Simulation summary

TiTaAl$_{4}$ (I-4m2, no. 119), neutral tantalum vacancy, periodic cell with 24 atoms / hybrid DFT (HSE06) / near-Fermi-level density of states (DOS, window half-width ≈ 0.4 eV) 0.329 states/eV per atom
WMoSn (I4/mmm), neutral W vacancy, 30-atom cell / DFT (PBEsol) / near-Fermi-level density of states (DOS, window half-width ≈ 0.4 eV) 0.509 states/eV per atom
MgFe$_{2}$ (Fd-3m, no. 227), copper incorporated on the magnesium sublattice, on 1 of 8 sublattice sites / MS-PBEl / near-Fermi-level density of states (DOS, window half-width ≈ 0.4 eV) 0.868 states/eV per atom / spin polarisation near the Fermi level -22.39 % / M$_{tot}$ per cell 33.1 μ_B / maximum spin magnetic moment on a single atom 2.130 μ_B
Sr$_{3}$Al$_{2}$SnO$_{9}$ (P-3m1, no. 164) / DFT (PBEsol) (remark: doubtful: the average over energy may be far from the value at the Fermi level itself, and can even change the other way) / near-Fermi-level density of states (DOS, window half-width ≈ 0.4 eV) 0.586 states/eV per atom
Mg$_{4}$Au$_{3}$In (R-3m, no. 166), manganese incorporated on the magnesium sublattice (next to 5 Au, 3 In and 6 Mg), doped with 6.25% manganese / hybrid DFT (HSE06) / near-Fermi-level density of states (DOS, window half-width ≈ 0.4 eV) 0.265 states/eV per atom / spin polarisation near the Fermi level -8.28 % / M$_{tot}$ per cell 3.971 μ_B / maximum spin magnetic moment on a single atom 4.443 μ_B
Nb$_{6}$C$_{5}$N (P-31m, no. 162), neutral carbon interstitial, periodic cell with 36 atoms / optB88-vdW / near-Fermi-level density of states (DOS, window half-width ≈ 0.4 eV) 0.402 states/eV per atom
Hf$_{2}$VZn (P4/mmm, no. 123) / DFT (r2SCAN) / near-Fermi-level density of states (DOS, window half-width ≈ 0.4 eV) 1.284 states/eV per atom
Y$_{2}$Au$_{3}$AgGa$_{4}$ (P-4m2, no. 115) / SOGGA / near-Fermi-level density of states (DOS, window half-width ≈ 0.4 eV) 0.464 states/eV per atom
V$_{4}$AlSe$_{8}$ (F-43m, no. 216), tin incorporated on the vanadium sublattice, on 1 of 8 sublattice sites / hybrid DFT (HSE06) (remark: doubtful: the cells may be in different spin or electronic states, so their differences needn't come from the stated change) / near-Fermi-level density of states (DOS, window half-width ≈ 0.4 eV) 0.012 states/eV per atom / M$_{tot}$ per cell 13 μ_B / maximum spin magnetic moment on a single atom 1.988 μ_B
Ta$_{2}$Mo$_{3}$ (I4/mmm, no. 139) / HISS / near-Fermi-level density of states (DOS, window half-width ≈ 0.4 eV) 0.472 states/eV per atom
Ta$_{3}$AlC$_{2}$ (P6$_{3}$/mmc, no. 194), mercury incorporated on the aluminum sublattice, doped with 12.5% mercury / vdW-DF2 / near-Fermi-level density of states (DOS, window half-width ≈ 0.4 eV) 0.282 states/eV per atom
V$_{5}$RhPt$_{4}$ (P4/mmm, no. 123), zinc incorporated on the platinum sublattice (site 1 of 2), doped with 12.5% zinc / DFT (PBEsol) / near-Fermi-level density of states (DOS, window half-width ≈ 0.4 eV) 0.937 states/eV per atom
V2TaNb2C5 (C2/m), neutral V vacancy, 30-atom cell / hybrid DFT (HSE06) / near-Fermi-level density of states (DOS, window half-width ≈ 0.4 eV) 0.256 states/eV per atom
WMo2AlN4 (P3m1) / r²SCAN+SOC / near-Fermi-level density of states (DOS, window half-width ≈ 0.4 eV) 0.538 states/eV per atom
V$_{2}$Fe$_{3}$Pt$_{3}$ (Pmmm, no. 47), neutral vanadium-on-iron antisite (site 1 of 3), periodic cell with 32 atoms / DFT (r2SCAN) (remark: doubtful) / near-Fermi-level density of states (DOS, window half-width ≈ 0.4 eV) 0.666 states/eV per atom / spin polarisation near the Fermi level -59.25 % / M$_{tot}$ per cell 15.51 μ_B / maximum spin magnetic moment on a single atom 3.068 μ_B
PdNi3Ga3Al (R3), neutral Ni-on-Al antisite, 32-atom cell / hybrid DFT (HSE06) / near-Fermi-level density of states (DOS, window half-width ≈ 0.4 eV) 0.347 states/eV per atom